Within r2SCAN ΔSCF on r2SCAN+rVV10 geometries, an N atom (bonded to 3 H, and to Si of the surface; donating 2 H bonds to N) of intact adsorbed NH3 on β-Si$_{3}$N$_{4}$ (0001) surface without adsorbates (θ = 0.67 nm⁻²) (remark: its lab check passed, but had no case like this; the surface is metastable, as it has a lower form) is found to have a core-level N 1s binding energy (from the vacuum level of the adsorbate-free surface, calibrated to one measured line) of 406.34 eV, a core-level N 1s binding-energy shift (relative to the substrate's own line) of 3.70 eV, an initial-state part of the N 1s shift (relative to the substrate's own line) of 2.56 eV and a final-state (screening) part of the N 1s shift (relative to the substrate's own line) of 1.14 eV. An N atom (bonded to 3 F) of gaseous nitrogen trifluoride (NF3) (isolated molecule) was studied in HSE06 ΔSCF on r2SCAN+rVV10 geometries, where its core-level N 1s binding energy (from the vacuum level, calibrated to one measured line) equals 414.52 eV and its core-level N 1s binding-energy shift (relative to N bonded to 3 H in gaseous NH3) equals 9.00 eV. An N atom (bonded to 2 C and Sn) of intact adsorbed Sn(NMe2)4 on bare CoSi2(111), ending in a Si-Co-Si trilayer (coverage 0.91 per nm²) was studied in r2SCAN ΔSCF on r2SCAN+rVV10 geometries (remark: its lab check passed, but had no case like this; partly dissociated, with a bond stretched by over 18%; at best metastable, as a reacted form is lower; the hole is probably overscreened in this small cell; a charge-transfer final state, so the main line may lie higher), where its core-level N 1s binding energy (from the Fermi level, calibrated to one measured line) equals 398.19 eV. An N atom (in C12H34N4Zr; bonded to H, 2 C and Zr; donating an H bond to O) of reacted Zr(NEtMe)4 (turned into C12H34N4Zr (with H2 from the slab, on O)) on SiO$_{2}$(101) (α-cristobalite, single SiOH: 4.9 nm⁻²) (θ = 0.61 nm⁻²) was studied in r2SCAN ΔSCF on r2SCAN+rVV10 geometries (remark: its lab check passed, but had no case like this; other products may be lower), where its core-level N 1s binding energy (from the vacuum level of the adsorbate-free surface, calibrated to one measured line) equals 404.90 eV.